Computed values

When In at the Σ3 (111)[1-10] symmetric tilt grain boundary in fcc Cu (one solute atom per 0.66 nm²) is calculated with r²SCAN (remark: this method missed its lab check), the segregation energy at the preferred site with respect to the substitutional position in bulk Cu (negative = exothermic) is 0.01 eV.
When Zn at the Cu(111)/TaN(0001) coincidence interface with Ta-terminated WC-type TaN (Γ = 1/0.66 atoms/nm², 4:3 interface supercell, twisted by 30°, TaN lattice strained -0.6% and -0.6%) is calculated with r²SCAN (remark: not checked against measurements; an idealized interface, with no sites tried inside the TaN), the segregation energy at the preferred site with respect to the substitutional position in bulk Cu (negative = exothermic) is -0.06 eV.
We ran r²SCAN on ruthenium at the coincidence-lattice interface of copper (111) with the nitrogen-terminated (111) face of TiN (substituting on the most open Cu site, one solute atom per 0.66 nm², matched at 4:3 surface cells, rotated by 30°, TiN strained by -2.4% and -2.4%) (remark: not checked against measurements; an idealized interface, with no sites tried inside the TiN; the two sides sheared, so it depends on the coverage) and found that its ΔE_seg (bulk Cu substitutional reference, negative = exothermic segregation) is 0.02 eV.
When interfacial Mg in the coincidence cell of Cu(111) on Ta-terminated trigonal Ta2N(0001) (Γ = 1/0.72 atoms/nm², 13:9 interface supercell, twisted by 13.9°, Ta2N lattice strained -1.2% and -1.2%) is calculated with GGA-PBEsol (remark: not checked against measurements; an idealized interface, with no sites tried inside the Ta2N), the segregation energy at the preferred site with respect to the substitutional position in bulk Cu (negative = exothermic) is -0.14 eV.